With r2SCAN, we obtain for rhombohedral Li2HF [R-3m] a net magnetization of 0.0 μ_B/atom.
With r2SCAN, we obtain for NaBeAlN2 [P2/m] a net magnetization of 0.0 μ_B/atom.
Calculations on rhombohedral Li7Au2N3 [R-3m] with r2SCAN yield a net magnetization of 0.0 μ_B/atom.
Calculations on rhombohedral CaAcRuIr3 [R3m] with PBE yield a net magnetization of 0.0 μ_B/atom.
With PBE, we obtain for hexagonal ScBeC [P63/mmc] a net magnetization of 0.0 μ_B/atom.
Calculations on tetragonal MgZnTe2 [I-42d] with r²SCAN+rVV10 yield a net magnetization of 0.0 μ_B/atom.
Calculations on hexagonal aluminum iodate [P63] with r2SCAN yield a net magnetization of 0.0 μ_B/atom.
Calculations on monoclinic Hg2Si2O5 [C2] with r2SCAN yield a net magnetization of 0.0 μ_B/atom.